Calculated properties

| compound | symmetry | system | functional | remark | result |
|---|---|---|---|---|---|
| Ba-Pd-Cu compound BaPd₂Cu₃ | P6/mmm, hexagonal | on the lattice of BaNi2Cu3 | SG4 | - | average DOS within approximately ±0.2 eV of the Fermi level 0.283 states/eV per atom |
| Mg-Ru-Al compound MgRuAl | Pmmm, orthorhombic | - | SCAN | - | average DOS within approximately ±0.2 eV of the Fermi level 0.329 states/eV per atom; average vF 7.406 10⁵ m/s; near-EF spin polarization 4.09 %; maximum local spin moment 0.350 μ_B |
| Sr₂FeO₂Cl₂ | I4/mmm, tetragonal | - | r2SCAN | - | average DOS within approximately ±0.2 eV of the Fermi level 0.199 states/eV per atom; near-EF spin polarization -71.20 %; maximum local spin moment 3.281 μ_B |
| Mg-Ti-Cr compound MgTi₂Cr | P4/mmm, tetragonal | - | N12 | - | average DOS within approximately ±0.2 eV of the Fermi level 1.014 states/eV per atom; average vF 1.993 10⁵ m/s; isotropic shear modulus μ (Hill approximation) 14.94 GPa; aggregate Young's modulus Y (VRH) 42.46 GPa; elastic constant C11 200.4 GPa; elastic constant C12 56.61 GPa |
| Hf2Ti2Ru | R-3m | on the lattice of Ti2Nb2Ru | PBEsol | - | average DOS within approximately ±0.2 eV of the Fermi level 0.920 states/eV per atom |
| Hf-Zn-Al compound Hf₂ZnAl₃ | R3̄m, rhombohedral | - | SCAN | - | average DOS within approximately ±0.2 eV of the Fermi level 0.408 states/eV per atom |
| magnesium scandium nitride MgSc₂N | P6₃/mmc, hexagonal | - | HSE06 | doubtful: the k-mesh, or the interpolation on it, may be too coarse | average DOS within approximately ±0.2 eV of the Fermi level 0.724 states/eV per atom |
| cubic perovskite BaMoO3 | Pm-3m | +3.6% biaxial strain in the (001) plane, other dimensions held | PBEsol | - | average DOS within approximately ±0.2 eV of the Fermi level 0.417 states/eV per atom; E_strain 41.20 meV per atom; average in-plane stress (tensile positive) 13.47 GPa |
| Z-phase TaCrN | P4/nmm, tetragonal | - | AM05 | - | average DOS within approximately ±0.2 eV of the Fermi level 0.355 states/eV per atom |
| indium aluminum phosphide In₂AlP₃ | P3̄m1, trigonal | -3% biaxial strain in the (0001) plane, other dimensions held | r²SCAN+rVV10 | - | average DOS within approximately ±0.2 eV of the Fermi level 0.407 states/eV per atom; E_strain 25.00 meV per atom; average in-plane stress (tensile positive) -7.521 GPa |
| MgPt2Si2 | C2/m | - | HSE06 | - | average DOS within approximately ±0.2 eV of the Fermi level 0.228 states/eV per atom |
| Ca-La-Rh compound CaLaRh₂ | P4/mmm, tetragonal | - | HSE06 | doubtful | average DOS within approximately ±0.2 eV of the Fermi level 0.372 states/eV per atom; average vF 5.764 10⁵ m/s |